Simulation summary

According to LDA, a (0001)-cut slab of Mg-Ga compound MgGa₂ (about 10 Å thick, with Al for the outermost Ga) has an E_vac − E_F of 4.3 eV.

At the RS-DDH level, a zirconium dopant on an yttrium site (next to 1 Cl) in Cl1 I2 Y2 (C2/m, No. 12) (1 in 12) shows a calculated largest E_g near the Fermi energy of 1.203 eV, a calculated E_gap (HOMO-LUMO) of 1.203 eV, a total spin moment m_s of the cell of 1 Bohr magnetons and a largest on-site spin moment of 0.621 Bohr magnetons.

At the r2SCAN level, the (112̄0) face of cesium samarium sulfide (CsSmS₂) (R3̄m, No. 166) (4.2 Å film) shows an ionization energy of 4.9 eV.

At the r2SCAN+SOC level, the (010) surface of HfSb2 (Pnnm) (3.7 Å film) shows a density of states N(E) averaged over approximately E_F ± 0.2 eV of 0.707 states/eV per atom.

According to PET-OMat-S+D3(BJ) (machine-learned potential), Cl1 H1 S1 Zr1 (R3m, No. 160) has an incompressibility of 51 GPa.

According to r2SCAN, the (100) face of Sc-Ni-In compound Sc₂Ni₂In (P4/mbm, No. 127) (10.6 Å film) (remark: doubtful) has a density of states N(E) averaged over approximately E_F ± 0.2 eV of 0.587 states/eV per atom.

According to HSE06, a neutral oxygen vacancy (site 2 of 7) in Ca1 Cr1 O7 P2 (P1̄, No. 2) (44-atom cell) (remark: not the ground state) has a calculated largest E_g near the Fermi energy of 4.077 eV, a calculated E_gap (HOMO-LUMO) of 4.077 eV, a total spin moment m_s of the cell of 16 Bohr magnetons and a largest on-site spin moment of 3.337 Bohr magnetons.

According to HSE06, the (001) face of Ni-Cu compound Ni₅Cu₄ (I4/mmm, No. 139) (5.2 Å film) (remark: doubtful: the cells may be in different spin or electronic states, so their differences needn't come from the stated change) has an E_vac − E_F of 4.2 eV.